First-principles data

According to RPBE ΔSCF on r2SCAN+rVV10 geometries, a C atom (bonded to O and 2 C, and to Ru of the surface; C-O 1.42 Å, C-C 1.44 to 1.50 Å, C-surface Ru 2.11 Å) of intact adsorbed hexafluoroacetylacetone (enol) on bare Ru(0001) surface (coverage 0.99 × 10¹⁴ cm⁻²) (remark: not checked against measurements) has a core-level C 1s binding-energy shift (relative to C bonded to O and 2 C in gaseous Hhfac, 1.31, 1.36 and 1.52 Å from its heavy neighbours, after adding the adsorbate-free surface's work function) of -3.30 eV.

At the HSE06 ΔSCF on r2SCAN+rVV10 geometries level, a C atom (in C2H6Al; bonded to 3 H and Al; one of 2 alike) of reacted AlMe3 (split into C2H7AlO (with OH from the slab, on O) and CH3 (on Si)) on Si(100)-(2×1), with one OH and one H on each dimer, and every OH on the same side of the row (coverage 0.85 per nm²) (remark: not checked against measurements; other products may be lower) shows a C 1s core-level shift (CLS) referenced to C coordinated by 3 H and Al in the free AlMe3 molecule of -1.43 eV.

According to r2SCAN ΔSCF on r2SCAN+rVV10 geometries, a C atom (in C4H12N2Si; bonded to 2 H and N) of the adsorbed product of the step O-SiH(NMe2)2* + H → O-SiH(NMe2)(NMeCH2)* + H2 (earlier: SiH(NMe2)3 binds at O-H and loses NMe2 as HNMe2) on α-cristobalite SiO2(101) with 4.9 single silanols per nm² (coverage 0.61 per nm²) (remark: not checked against measurements; the product may have lower forms; about the mean of a spin-split line) has a C 1s binding energy shift with respect to C bound to 3 H and one N in gaseous tris(dimethylamino)silane of -0.60 eV, an initial-state term of the carbon 1s core-level shift (CLS), taking carbon bonded to 3 H and N in an isolated SiH[N(CH₃)₂]₃ molecule as zero of 0.64 eV and a final-state (screening) part of the C 1s shift (relative to C bonded to 3 H and N in gaseous SiH(NMe2)3) of -1.24 eV.

According to PBEsol ΔSCF on r2SCAN geometries, interstitial C in monoclinic HfO2 in P21/c (charge +2, atom: C with 2 O at 1.32 to 1.34 Å and 2 Hf at 2.35 to 2.62 Å, part of the defect) (remark: such values missed their lab check; less sure, as charge may have moved towards the hole) has a C 1s BE shift referenced to the C_i defect with charge +4 of -3.43 eV.

According to PBEsol ΔSCF on r2SCAN+rVV10 geometries, a C atom (bonded to 2 H and 2 C; C-C 1.52 Å) of intact adsorbed BuNH2 on bare Mo(110) (coverage 0.89 per nm²) (remark: not checked against measurements; the hole is probably overscreened in this small cell) has a core-level C 1s binding-energy shift (relative to C bonded to 2 H and 2 C in gaseous BuNH2, 1.52 and 1.52 Å from its heavy neighbours, after adding the adsorbate-free surface's work function) of -0.80 eV.

According to PBEsol ΔSCF on r2SCAN+rVV10 geometries, a C atom (in C3H7AlO; bonded to H, O and 2 C) of the adsorbed product of the step O-H* + O-AlMe(OiPr)* → (O)2Al(OiPr)* + CH4 (earlier: AlMe2(OiPr) monomer binds at O-H and loses Me as CH4) on hydroxylated α-Al₂O₃(0001) slab carrying 15.3 bridging OH groups per square nanometer of surface (coverage 0.73 × 10¹⁴ cm⁻²) (remark: not checked against measurements; the product may have lower forms) has a C 1s CLS (zero at C attached to H, O and 2 C in gas-phase Me2AlOiPr) of -1.19 eV.

According to PBEsol ΔSCF on r2SCAN+rVV10 geometries, a C atom (in CH3; bonded to 3 H, and to Ir of the surface; one of 2 alike) of reacted InMe3 (split into CH3In (on Ir) and 2 × CH3 (on Ir)) on (2×2)-O_fcc/Ir(111) at θ_O = 0.25 (coverage 0.98 × 10¹⁴ cm⁻²) (remark: not checked against measurements; other products may be lower) has a ΔBE(C 1s) vs. C bonded to 3 H and In in InMe3(g) (adsorbate-free surface work function added) of -0.80 eV.